Calculated properties

A neutral missing barium atom (site 3 of 4) in Ba4Au3Al [Pmm2] (32-atom supercell) was studied in HSE06, where its density of states within about 0.4 eV of the Fermi energy equals 0.623 states/eV per atom. Within MACE-MPA-0 (machine-learned potential), FePd6Cu2 [Fmmm] is found to have an average volume per atom of 14 Å³ per atom. TiMo2Si3Ge3 [C2] was studied in HSE06, where its calculated E_gap equals 0.0 eV. Within rVV10, indium substituting for cadmium in Cd2SnBr6 [C2/m] (substitution level 1/8) is found to have a net μ_spin per cell of 1 Bohr magnetons and a highest spin moment of any atom of 0.334 Bohr magnetons. Within PBEsol, a neutral scandium-on-platinum antisite (5-fold site) in Sc2Pt3CuSi4 [P-4m2] (40-atom supercell) is found to have a density of states within about 0.4 eV of the Fermi energy of 0.447 states/eV per atom. Within PBEsol, the Cs2HgClBr3 (100) surface [Immm] (13.6 Å slab) is found to have a surface energy σ of 0.1 J/m². Within r²SCAN, a neutral missing silver atom (next to 2 Ag, 3 Al and 7 Zn) in Ag3Zn4Al2 [C2/m] (vs. pure elements, 36 atoms/cell) is found to have a formation enthalpy of 0.5 eV. Ta5Mo3 [C2/m] was studied in PBEsol, where its average volume per atom equals 17 Å³ per atom. Within WC, gallium substituting for boron in Pd2B [Pnnm] (substitution level 1/8) (remark: doubtful: it includes the strain energy of another functional's geometry) is found to have a ΔE_sub of 0.8 eV. A (0001)-oriented film of Mg2Sc3Pd4 (thickness ≈ 9 Å, indices referred to the ordered cell, Zr substituted for the outermost Sc) was studied in SOGGA, where its work function equals 2.7 eV. InGeS3 [P-31m] was studied in HSE06+D3, where its average volume per atom equals 23 Å³ per atom. A 2D sheet of MnS2 [P63mc] (2-layer slab) was studied in HSE06, where its highest spin moment of any atom equals 3.349 Bohr magnetons. Within r²SCAN, Sn substituting for Mg (4-fold site) in Mg9Si5 [P63/m] (1 in 18) is found to have a density of states within about 0.4 eV of the Fermi energy of 0.182 states/eV per atom. Within PET-OMat-S (machine-learned potential), La3Pd [Cmcm] is found to have a formation energy per atom of -0.4 eV atom⁻¹. The (110) surface of Sc3GaO [Cmcm] (6.4 Å film) was studied in GAM (remark: doubtful: it includes the strain energy of another functional's geometry), where its surface energy σ equals 1.6 J/m². Phosphorus substituting for carbon (5-fold site) in Mg2C3 [C2/m] (substitution level 1/24) was studied in mBEEF (remark: doubtful: it includes the strain energy of another functional's geometry), where its ΔE_sub equals 1.2 eV. the Hf2Ni3CuAl2 (11-20) surface [P3m1] (6.1 Å slab) was studied in r²SCAN, where its density of states within about 0.2 eV of the Fermi energy equals 0.794 states/eV per atom. Within PET-OMat-S (machine-learned potential), Ir4Ni2Pd3 [Immm] is found to have a Hill shear modulus of 98.97 GPa, an isotropic Young's modulus in the Voigt–Reuss–Hill (VRH) scheme of 260.3 GPa, a highest Gamma-point phonon wavenumber of the calculated cell of 217.3 cm-1, a mixing energy relative to Ir4Ni5 and Ir4Pd5 in the I4/mmm structure of 23.11 meV per atom, a Poisson's ratio (Voigt–Reuss–Hill average) of 0.315 and a longitudinal sound speed in the polycrystalline material of 4.801 km s⁻¹. TiCoPtAl [I-4m2] was studied in r²SCAN, where its Hill shear modulus equals 86.78 GPa, its isotropic Young's modulus in the Voigt–Reuss–Hill (VRH) scheme equals 228.2 GPa, its elastic stiffness c11 equals 269.4 GPa, its elastic stiffness c12 equals 172.2 GPa, its elastic stiffness c13 equals 164.6 GPa and its elastic stiffness c33 equals 308.6 GPa. GaSeS [P1] was studied in PBEsol, where its length of lattice vector a equals 3.758 angstrom, its b equals 5.716 angstrom and its lattice parameter c equals 6.808 angstrom. A neutral missing strontium atom in SrMg3Ag2 [P6/mmm] (vs. pure elements, 36 atoms/cell) was studied in r²SCAN, where its formation enthalpy equals 2.7 eV. Within PBEsol, the Zr2AgIn (110) surface [P4/mmm] (4.4 Å slab) is found to have a surface energy σ of 1.5 J/m². CoPtNiSi3 [R3m] was studied in rMS-RPBEl, where its density of states within about 0.2 eV of the Fermi energy equals 0.494 states/eV per atom. Within r²SCAN+rVV10+SOC, a neutral cadmium-on-tellurium antisite (next to 2 Cd and 4 Pb) in PbCdSTe [Pmm2] (vs. pure elements, 32 atoms/cell) (remark: doubtful: it includes the strain energy of another functional's geometry) is found to have a formation enthalpy of 1.5 eV.